HfVInN (space group #164)
functional: r2SCAN+D3(BJ)-ATM
D(E) averaged from about 0.2 eV below to about 0.2 eV above EF: 0.415 states/eV per atom

La2O (space group #186)
functional: PBEsol
minimum optical phonon frequency ω_min at the Γ point (imaginary modes negative): 17.30 1/cm

AlSb (space group F-43m), +2% biaxial strain in the (111) plane
functional: PBEsol+SOC
total energy per atom referenced to zero strain: 8.004 meV per atom
mean in-plane stress (negative in compression): 2.153 GPa

Al5B2P2As5 (space group R3m)
functional: HSE06
formation energy per atom: -0.31 eV atom⁻¹

Al3PSb2 (space group #119), at 1.5 GPa
functional: r²SCAN
minimum optical phonon frequency ω_min at the Γ point (imaginary modes negative): 65.81 1/cm
average lattice thermal conductivity at room temperature: 33.07 W/m·K
lattice thermal conductivity perpendicular to the c axis at room temperature: 36.46 W/m·K
average lattice thermal conductivity of the isotopically pure crystal at room temperature: 33.75 W/m·K

Co2ZrGe2 (space group I4/mmm), -0.8% biaxial strain in the (110) plane
functional: r²SCAN
cell parameter a: 3.790 angstrom
cell length c: 9.902 angstrom
calculated density: 8.277 g cm⁻³
average nearest-neighbor distance ⟨dNN⟩: 2.408 angstrom
shortest Zr–X distance (X in the first shell): 2.923 angstrom
longest Zr bond length in the first coordination shell: 3.117 angstrom

SrOsRuO6 (space group #149)
functional: MACE-MPA-0 (machine-learned potential)
bulk modulus: 78 GPa

ordered Si0.5Sn0.5 (space group #186), -1% biaxial strain in the (0001) plane
functional: PBEsol
calculated minimum direct band gap: 0.462 eV

In3AlGa2P6 (space group #12)
functional: PBEsol
bulk modulus: 92 GPa

Ca2Mn3As2O2 (space group #119)
functional: PBEsol
formation energy per atom: -1.35 eV atom⁻¹

ordered Sn0.125Ge0.125Si0.75 (space group #25), at 4 GPa
functional: PBEsol
atomic volume: 21.0 Å^3/atom

ZrZnGa2 (space group P4/mmm)
functional: HSE06
θD from elastic constants: 407.2 K

Hf2PbC (space group P63/mmc)
functional: PET-MAD-S 1.6 (machine-learned potential)
atomic volume: 17.9 Å^3/atom

Ca4AgAs (space group #10)
functional: HISS
D(E) averaged from about 0.2 eV below to about 0.2 eV above EF: 0.330 states/eV per atom

ZrHfAlC (space group #164)
functional: PBEsol
bulk modulus: 138 GPa

GaAlBP3 (space group #44)
functional: PBEsol
longitudinal wave velocity of the polycrystalline aggregate: 7.623 km s⁻¹
transverse wave speed cT in a polycrystalline solid: 4.408 km s⁻¹
θD from elastic constants: 565.2 K